| crystal | symmetry | case | theory | result |
|---|---|---|---|---|
| rhombohedral SnNb₃Zr₃Sb | No. 146 | - | PBEsol | density of states within about 0.2 eV of the Fermi level 1.367 states/eV per atom |
| rock-salt zirconium nitride | - | -1.2% biaxial strain in the (001) plane | PBEsol | density of states within about 0.2 eV of the Fermi level 0.320 states/eV per atom; mean Fermi velocity 10.38 10⁵ m/s; energy relative to the unstrained cell 7.471 meV/atom; mean in-plane stress, positive in tension -8.436 GPa |
| tetragonal Si₅C₃Ge₂ | No. 119 | +3.6% uniaxial strain along [001] | PBEsol | volume 13.9 Å³ per atom |
| In2TlGaTe4 | I222 | -3.6% biaxial strain in the (100) plane | PBEsol | longest distance from In to its first shell of neighbours 3.539 Å; strain normal to the (100) plane 2.537 % |